Within LAK on r2SCAN geometries, an O atom (bonded to 1 In and 2 Ga at 1.86 to 2.14 Å) in amorphous InGaZnO$_{4}$ quenched at 3 K/ps (defect-free, quenched sample 2) (remark: such values missed their lab check; a learned potential made the glass) is found to have a C_Q(¹⁷O) of 5.27 MHz.